{"compound": "3C-SiC", "space_group": "F-43m", "system": "Li replacing C (Li_C), q = +1, 2S = 2, relaxed to a structure like Li_i + adjacent vacancy", "method": "HSE06 hybrid DFT", "remark": "from a small supercell, whose images affect the defect strongly; rough, as a distortion around the defect is nearly unstable", "stretching force constant between Li and Si (the 7th nearest Si among the neighbors of Li and of its starting site) [eV/Å²]": 0.1}